First-principles data

Task: estimate the r2SCAN ΔSCF on r2SCAN+rVV10 geometries result for a Hf atom (in HHfI2O; bonded to O and 2 I, and to 3 O of the surface) of the adsorbed product of the step O-HfI3* + H2O → O-HfI2(OH)* + HI (earlier: HfI4 binds at O-H and loses I as HI) on hydroxylated monoclinic HfO2(-111) surface (2.3 terminal OH/nm², 2.3 bridging OH/nm²) (coverage = 0.76/nm2) (remark: its lab check passed, but had no case like this; its calibration, in a metal, may not carry over; the product may have lower forms; less sure for a transition metal in a compound).
Answer: core-level Hf 4f7/2 binding energy (from the vacuum level of the adsorbate-free surface, calibrated to one measured line) 21.86 eV

Task: estimate the HSE06 ΔSCF on r2SCAN+rVV10 geometries result for a Hf atom (in ClHHfO; bonded to O and Cl, and to 3 O of the surface) of the adsorbed product of the step (O)2HfCl2* + H2O → (O)2HfCl(OH)* + HCl (earlier: HfCl4 binds at O-H and loses Cl as HCl, then the grafted group loses Cl as HCl to another O-H) on amorphous SiO2 with 4.1 OH groups/nm² (coverage = 0.69/nm2) (remark: its lab check passed, but had no case like this; one small patch, and a learned potential made the glass; the surface is metastable, as it has a lower form; its calibration, in a metal, may not carry over; the product may have lower forms; less sure for a transition metal in a compound).
Answer: core-level Hf 4f7/2 binding energy (from the vacuum level of the adsorbate-free surface, calibrated to one measured line) 23.09 eV